Computed values

## Ti3Mo2Ga (P4/mmm)
r2SCAN results
nearest neighbours (Ti–Mo): 2.67 Å
nearest neighbours (Ti–Ga): 2.78 Å

## Sc2Rh4Ga3 (C2/m)
r2SCAN results
nearest neighbours (Ga–Ga): 2.50 Å
nearest neighbours (Rh–Ga): 2.54 Å
nearest neighbours (Sc–Rh): 2.64 Å

## NbCoGa (P63/mmc)
r2SCAN results
nearest neighbours (Co–Ga): 2.44 Å
nearest neighbours (Nb–Nb): 2.75 Å

## cesium samarium tin sulfide CsSmSnS₃ (P2₁/m, monoclinic)
r²SCAN+rVV10 results
nearest neighbours (Sn–S): 2.51 Å
nearest neighbours (Sm–S): 2.74 Å
nearest neighbours (Cs–S): 3.48 Å